First-principles data

Compound; Symmetry; Case; Theory; Remark; Result
trigonal NiPb₄; P3₁21; lattice fixed to that of NiSn₄; DFT (PBEsol); -; near-Fermi-level density of states (DOS, window half-width ≈ 0.4 eV) 0.439 states/eV per atom
rhombohedral GeSi₃C₃; R3m; pressurized to 10 GPa; DFT (PBEsol); -; near-Fermi-level density of states (DOS, window half-width ≈ 0.4 eV) 0.200 states/eV per atom
monoclinic CoPd₂IrGe₈; C2; pressurized to 3 GPa; r2SCAN meta-GGA; -; near-Fermi-level density of states (DOS, window half-width ≈ 0.4 eV) 0.282 states/eV per atom
tetragonal La₂CoGa₈; P4/mmm; +2% strain applied along the [100] axis; optB88-vdW; -; near-Fermi-level density of states (DOS, window half-width ≈ 0.4 eV) 0.437 states/eV per atom
orthorhombic TaGe₂ (tantalum digermanide); Pnma; -; DFT (PBEsol); -; near-Fermi-level density of states (DOS, window half-width ≈ 0.4 eV) 0.466 states/eV per atom
tetragonal Fe₂Ru₉Cu; P4/mmm; -; DFT-LDA; -; "near-Fermi-level density of states (DOS, window half-width ≈ 0.4 eV) 1.194 states/eV per atom; largest local magnetic moment (spin contribution) 0.000 Bohr magnetons"
monoclinic FeS₂I; C2/m; +4.5% biaxial (001) strain at constant perpendicular cell length; DFT (PBEsol); -; "near-Fermi-level density of states (DOS, window half-width ≈ 0.4 eV) 0.904 states/eV per atom; largest local magnetic moment (spin contribution) 0.705 Bohr magnetons; direction-averaged in-plane stress σ_ip (positive for tension) 7.099 GPa"
tetragonal Pd₄Mg₃Al; P4/mmm; P4/mmm-ordered, unlike-pair fraction 33%; TPSS; -; near-Fermi-level density of states (DOS, window half-width ≈ 0.4 eV) 0.371 states/eV per atom
monoclinic WTi₃S₇Te; Pm; -; DFT-LDA; -; near-Fermi-level density of states (DOS, window half-width ≈ 0.4 eV) 0.586 states/eV per atom
tetragonal Zr₈Cu₂FeNi; P422; -; HSE06 hybrid DFT; -; near-Fermi-level density of states (DOS, window half-width ≈ 0.4 eV) 0.839 states/eV per atom
hexagonal ScCo₂C; P6₂22; -1.2% strain applied along the [1-100] axis; DFT (PBEsol); -; "near-Fermi-level density of states (DOS, window half-width ≈ 0.4 eV) 0.871 states/eV per atom; ΔE vs. the undeformed cell 1.157 meV atom⁻¹; uniaxial normal stress (compression negative) -2.823 GPa"
tetragonal Ni₃Pt₅Si₄; I-42m; I-42m-ordered, unlike-pair fraction 42%; HSE06 hybrid DFT; -; near-Fermi-level density of states (DOS, window half-width ≈ 0.4 eV) 0.301 states/eV per atom
tetragonal AlGaSnBi₂; P4/nmm; -; r2SCAN meta-GGA; -; near-Fermi-level density of states (DOS, window half-width ≈ 0.4 eV) 0.498 states/eV per atom
orthorhombic Fe₅CoPt₆; Immm; -; r2SCAN meta-GGA; -; "near-Fermi-level density of states (DOS, window half-width ≈ 0.4 eV) 0.559 states/eV per atom; spin polarization P close to the Fermi level -48.62 %; largest local magnetic moment (spin contribution) 3.370 Bohr magnetons"
monoclinic Ta₄MoSe₁₀; Cm; -; r2SCAN+D3(BJ); -; near-Fermi-level density of states (DOS, window half-width ≈ 0.4 eV) 0.411 states/eV per atom
cubic RbRaF₆; Pm-3; -; mTASK; doubtful: the cells may differ in a second way, such as a distortion that only some of them made, so their differences needn't come from the stated change; near-Fermi-level density of states (DOS, window half-width ≈ 0.4 eV) 0.961 states/eV per atom
trigonal Si₉C₇; P3m1; pressurized to 2 GPa; rev-vdW-DF2; -; near-Fermi-level density of states (DOS, window half-width ≈ 0.4 eV) 0.203 states/eV per atom
InAl7N2As6; Pmm2; -; r2SCAN meta-GGA; -; near-Fermi-level density of states (DOS, window half-width ≈ 0.4 eV) 0.104 states/eV per atom
trigonal ZnMoN₂; P-3m1; -; SCAN+rVV10; -; near-Fermi-level density of states (DOS, window half-width ≈ 0.4 eV) 0.325 states/eV per atom
monoclinic Y₃ScPt₄Ag₄; Cm; +3.6% strain applied along the [100] axis; DFT (PBEsol); -; "near-Fermi-level density of states (DOS, window half-width ≈ 0.4 eV) 0.469 states/eV per atom; ΔE vs. the undeformed cell 7.262 meV atom⁻¹; uniaxial normal stress (compression negative) 3.329 GPa"
monoclinic MoAu₅; P2/m; (001) biaxial strain, ε = +1.6%; r2SCAN meta-GGA; -; "near-Fermi-level density of states (DOS, window half-width ≈ 0.4 eV) 0.483 states/eV per atom; largest local magnetic moment (spin contribution) 2.240 Bohr magnetons"
monoclinic Cr₃NiP₄; Pm; -; DFT (PBEsol); -; "near-Fermi-level density of states (DOS, window half-width ≈ 0.4 eV) 0.697 states/eV per atom; spin polarization P close to the Fermi level -5.08 %; largest local magnetic moment (spin contribution) 0.885 Bohr magnetons"
FeB-type hafnium monosilicide; Pnma; -; HSE06 hybrid DFT; -; near-Fermi-level density of states (DOS, window half-width ≈ 0.4 eV) 0.203 states/eV per atom
monoclinic Ni₄Au₂CuAgPb₈; C2/m; pressurized to 3 GPa; HSE06 hybrid DFT; -; near-Fermi-level density of states (DOS, window half-width ≈ 0.4 eV) 0.414 states/eV per atom